Calculated properties

Calculations on a surface Mo atom (bonded to 10 Mo, and to O of the adsorbate; 0.1 Å above the adsorbate-free surface's top heavy atom; one of 2 alike) beside the adsorbed product of the step OMe* → O* + CH3* (earlier: OMe is adsorbed alone) on pristine Mo(110) (coverage 0.89 per nm²) with r²SCAN on r²SCAN+rVV10 geometries (remark: the product may have lower forms) yield a Bader charge of Mo (ground state) of 0.30 e and a Bader charge of Mo (with the core hole, counting its charge) of -0.13 e.